| Crystal | Space group | System | measured | Method | Remark | Result |
|---|---|---|---|---|---|---|
| LiGaGe | F-43m, cubic | - | - | vdW-DF-C09 | - | K0 54 GPa |
| MgAu2SiS4 | Pmn21, orthorhombic | 2D form, 1 monolayer | - | PBE+D3(BJ) | - | ionization potential (IP) 5.29 eV |
| copper monoxide (CuO) | P42/mmc, tetragonal | (101) slab, 10.1 Å thin film | CuO (C2/c): work function = 5.34 eV (photoemission) | PBEsol | - | workfunction 5.43 eV |
| Na2PtH6 | Fm-3m, cubic | point defect Pb_Na, substitution level 1/8 | - | LDA | doubtful | total spin magnetic moment of the cell 0.001 μB; maximum site-projected spin moment 0.000 μB |
| ordered Hf0.5Zr0.5O2 (110) surface | I41/a, tetragonal | 3.6 Å thin film | - | TPSS | - | electron affinity χ 2.25 eV |
| WMoS4 | P-6m2 | neutral Mo vacancy, 24-atom cell | - | PBE+D3(BJ) | doubtful: the moment doesn't fit the electron count, so bands are partly filled on this k-mesh | total spin magnetic moment of the cell 1.812 μB; maximum site-projected spin moment 0.237 μB |
| ordered Ge0.5Si0.5O2 (100) surface | Pmn21, orthorhombic | 8.4 Å thin film | - | PBE | - | ionization potential (IP) 6.86 eV |
| BaCaGa4P4 | P-3m1 | (11-20) surface, 7.9 Å film | - | r2SCAN | - | calculated lowest direct band-gap energy E_dir 0.754 eV |
| cubic SrF2 | Fm-3m | (311) surface, 13.9 Å film | SrF2 (fluorite, Fm-3m): surface energy = 0.42 J/m² (controlled cleavage) | PBE | doubtful: it includes the strain energy of another functional's geometry | surface energy 0.88 J/m2 |
| Si3H | P-3m1, trigonal | 2D form, 2L | - | rev-vdW-DF2 | - | ionization potential (IP) 4.82 eV |
| ordered Si2.5Ge0.5N4 | Cc, monoclinic | point defect B_Si (site 2 of 5), substitution level 1/10 | - | PBEsol | doubtful: the moment doesn't fit the electron count, so bands are partly filled on this k-mesh | total spin magnetic moment of the cell 0.515 μB; maximum site-projected spin moment 0.158 μB |
| Pt2AuAg | P2/m, monoclinic | - | - | PBEsol | - | unit-cell parameter a 4.833 Å; unit cell dimension b 2.785 Å; lattice constant c 4.953 Å; ∠(a, c) of the conventional cell 109.2 ° |